Computed values

crystal  symmetry  theory  result  experimental value
Cu$_5$Ta$_2$S$_8$  I-42m  r2SCAN+rVV10  density 4.98 g/cm³; decomposition energy ΔE$_d$ (compound minus competing phases) 44 meV per atom; cohesive energy 4.80 eV atom⁻¹; electronic density of states at the Fermi level N(E$_F$) 0.49 per eV per atom  -
KCaBi  P-62m  r2SCAN  density 4.25 g/cm³; decomposition energy ΔE$_d$ (compound minus competing phases) 99 meV per atom; cohesive energy 2.52 eV atom⁻¹  -
Cu2GaAlTe4  I-4  r2SCAN  density 5.57 g/cm³; decomposition energy ΔE$_d$ (compound minus competing phases) 1 meV per atom; cohesive energy 3.30 eV atom⁻¹  -
K2MnI4  P21/m  r2SCAN+U+rVV10  density 3.70 g/cm³; decomposition energy ΔE$_d$ (compound minus competing phases) 17 meV per atom  -
CuTeCl  P1  r2SCAN  density 4.10 g/cm³; decomposition energy ΔE$_d$ (compound minus competing phases) 58 meV per atom; cohesive energy 2.88 eV atom⁻¹; electronic density of states at the Fermi level N(E$_F$) 0.04 per eV per atom  -
CaPt$_3$O$_6$  Cmmm  r2SCAN  density 10.08 g/cm³; decomposition energy ΔE$_d$ (compound minus competing phases) -37 meV per atom; cohesive energy 4.86 eV atom⁻¹  -
TlMgVO$_4$  R3  r2SCAN  density 4.52 g/cm³; cohesive energy 5.19 eV atom⁻¹  -
zinc cyanamide  R-3m  r2SCAN  density 4.13 g/cm³; cohesive energy 4.76 eV atom⁻¹  -
β-titanium trichloride  P6$_3$/mcm  r2SCAN+U+rVV10  density 2.62 g/cm³  TiCl3 (phase not stated): density = 2.6 g/cm³
Y2Co17  R-3m  r2SCAN  density 8.21 g/cm³; decomposition energy ΔE$_d$ (compound minus competing phases) -15 meV per atom; cohesive energy 4.73 eV atom⁻¹; electronic density of states at the Fermi level N(E$_F$) 0.89 per eV per atom  Y2Co17 (Th2Ni17 type, P63/mmc): density = 8.003 g/cm³ (X-ray density)
NaGdCuI5  C2  r2SCAN  density 4.85 g/cm³; decomposition energy ΔE$_d$ (compound minus competing phases) 39 meV per atom; cohesive energy 3.10 eV atom⁻¹  -
gallium phosphite  Pm  PBE  density 2.11 g/cm³; decomposition energy ΔE$_d$ (compound minus competing phases) 57 meV per atom; cohesive energy 4.60 eV atom⁻¹  -
Li$_2$Fe$_3$VO$_8$  Imm2  r2SCAN+U  density 4.20 g/cm³; decomposition energy ΔE$_d$ (compound minus competing phases) 57 meV per atom  -
CuMo3S4  P-1  r2SCAN+rVV10  density 5.91 g/cm³; decomposition energy ΔE$_d$ (compound minus competing phases) 29 meV per atom; cohesive energy 5.02 eV atom⁻¹; electronic density of states at the Fermi level N(E$_F$) 0.56 per eV per atom  CuMo3S4 (rhombohedral Chevrel phase, R-3): density = 5.82 g/cm³
TlAg2PS4  I-42m  r2SCAN+rVV10  density 5.43 g/cm³; decomposition energy ΔE$_d$ (compound minus competing phases) -9 meV per atom; cohesive energy 3.42 eV atom⁻¹  -
MnNb$_4$S$_8$  P6$_3$/mmc  r2SCAN  density 4.65 g/cm³; decomposition energy ΔE$_d$ (compound minus competing phases) -10 meV per atom; cohesive energy 5.35 eV atom⁻¹; electronic density of states at the Fermi level N(E$_F$) 0.39 per eV per atom  Mn0.25NbS2 (alloy, hexagonal, P63/mmc): density = 4.65 g/cm³